Calculated properties

Crystal	Space group	System	Functional	Remark	Surface energy [J/m^2]
BaAg$_2$SiTe$_4$	I222	(010)-oriented surface	r²SCAN	-	0.21
Zr$_4$CN	I4$_1$md	(100)-oriented surface	r²SCAN	-	2.14
Hf$_{15}$ReO$_{32}$	Cm	(100)-oriented surface	r²SCAN	-	1.26
CdInPS	R3m	(01-15)-oriented surface	r2SCAN+rVV10	may be polar	0.95
Y$_2$Si$_3$O$_3$N$_4$	P2$_1$	(201)-oriented surface	r²SCAN	-	1.80
Ca$_2$NF (calcium nitride fluoride)	R-3m	(10-14)-oriented surface	r²SCAN	-	0.71
KCd2Ge2	I4/mmm	(103) surface	r²SCAN	-	0.58
Lu$_{17}$Al$_6$RuO$_{36}$	P1	(1-10)-oriented surface	r²SCAN	may be polar	1.55
Dy$_3$Sb$_2$Te	Immm	(001)-oriented surface	r2SCAN+rVV10	-	0.98
TlBO$_2$ (thallium(I) metaborate)	P4$_1$	(210)-oriented surface	r²SCAN	perhaps lowered by a distortion	0.26
Y$_{15}$TiO$_{16}$(O$_2$)$_8$	Cm	(20-1)-oriented surface	r²SCAN	-	0.84
Pb$_{24}$O$_{23}$S	Amm2	(102)-oriented surface	r2SCAN+rVV10	-	0.34
ErZnAsSe	P4/nmm	(102)-oriented surface	r²SCAN	-	0.50
Dy4Ni3Ge	Pmm2	(001) surface, no spin	r2SCAN+rVV10	-	1.07
CuNiMnO$_4$	P4$_1$22	(001)-oriented surface	r2SCAN+U	may be polar	1.21
Bi$_2$TiO$_5$	Cmc2$_1$	(010)-oriented surface	r2SCAN+rVV10	-	0.89